First-principles data

HfTaZrSi6 (No. 3) by PBEsol -> intrinsic resistivity at 300 K 14.2 μΩ cm
Rb2SBr4 (I4/mmm) by LDA -> single-crystal elastic constant C13 9.75 GPa, single-crystal elastic constant C33 24.46 GPa, single-crystal elastic constant C44 10.02 GPa, Hill-averaged Poisson ratio 0.253, aggregate compressional wave velocity V_P 2.708 km s⁻¹, aggregate shear-wave velocity V_S 1.558 km s⁻¹
RbLi5Bi2 (P3m1) by PET-OMat-S+D3(BJ) (machine-learned potential) -> E_f -0.46 eV/atom
NbMoVCrC2 (No. 99) by HSE06 (remark: without LO-TO splitting) -> maximum zone-center phonon frequency (no LO-TO splitting) 715 cm⁻¹
Mg3Sn3S2Se4 (No. 164) by r2SCAN+rVV10 -> theoretical band gap 0.00 eV
AlTe (aluminum monotelluride) (No. 225), ε = +1.5% along [001], all other strain components zero by PBEsol -> mean density of states in a window of roughly ±0.2 eV centred on E_F 0.442 states/eV per atom, avg. Fermi velocity v_F 9.844 10⁵ m/s, E_strained − E_unstrained 1.616 meV per atom, uniaxial normal stress (compression negative) 1.566 GPa
NbMo2Se2Te4 (No. 156), external pressure of 3 GPa by HSE06 -> mean density of states in a window of roughly ±0.2 eV centred on E_F 0.328 states/eV per atom
Sn2ZrSe6 (No. 148) by rVV10 -> incompressibility 34 GPa
Co3IrNi (Cm) by PBEsol -> energy relative to the composition-weighted average of Ir4Ni and Co4Ni in their I4/m forms 25.34 meV per atom, Hill-averaged Poisson ratio 0.280, aggregate compressional wave velocity V_P 5.576 km s⁻¹, aggregate shear-wave velocity V_S 3.081 km s⁻¹, elastic Debye temperature θ_D 457.0 K
Zr2Ta5NbO12 (No. 1) by SevenNet-0 (machine-learned potential) -> incompressibility 113 GPa
Sr2LaFe3O9 (No. 164) by r2SCAN+rVV10 -> theoretical band gap 0.00 eV
Hf3SnO8 (No. 215) by PBEsol -> Hill-averaged Poisson ratio 0.387, aggregate compressional wave velocity V_P 5.638 km s⁻¹, aggregate shear-wave velocity V_S 2.418 km s⁻¹, elastic Debye temperature θ_D 367.3 K
Ga6N5As (No. 157) by PBEsol (remark: without LO-TO splitting) -> maximum zone-center phonon frequency (no LO-TO splitting) 641 cm⁻¹
MgLaCo2P2 (No. 164) by N12 -> E_f -0.95 eV/atom
ZrPdCuSn (F-43m) by HSE06 -> mean density of states in a window of roughly ±0.2 eV centred on E_F 0.298 states/eV per atom, avg. Fermi velocity v_F 7.724 10⁵ m/s
CaLaCeZn (I4/mmm) by HSE06 (remark: doubtful: it relaxed to a cell whose proportions differ from the given one's by over 8%) -> total magnetic moment per atom 0.27 Bohr magnetons per atom
BaSr2MgSi2O8 (No. 164) by r²SCAN (remark: without LO-TO splitting) -> maximum zone-center phonon frequency (no LO-TO splitting) 1013 cm⁻¹
Li2InGaSe4 (No. 82), at the lattice parameters of Li2InGaS4 by MACE-MPA-0 (machine-learned potential) (remark: without LO-TO splitting) -> maximum zone-center phonon frequency (no LO-TO splitting) 488 cm⁻¹
Ta4C2PS (No. 187), at the lattice parameters of V4C2PS by r²SCAN -> theoretical band gap 0.00 eV
Ti4C2GeCd (No. 187) by LDA (remark: doubtful: it includes the strain energy of another functional's geometry) -> E_f -0.76 eV/atom
Sn5Ge4Pb3 (No. 8) by HSEsol -> volume per atom 31.2 Å³ per atom
RbZnGaBr6 (No. 149) by HSE06 -> theoretical direct gap E_g,dir 3.759 eV, modulus of rigidity (Hill average) 6.47 GPa, VRH-averaged elastic modulus E 17.11 GPa, single-crystal elastic constant C11 35.82 GPa, single-crystal elastic constant C12 17.24 GPa, single-crystal elastic constant C13 8.95 GPa
KAsF4 (No. 5), +1.5% biaxial (001) strain at constant perpendicular cell length by GW (G0W0@r2SCAN) -> theoretical direct gap E_g,dir 8.644 eV
1T-ZrTe2 (P-3m1), +3% uniaxial strain along [1-100] by LDA -> theoretical band gap 0.00 eV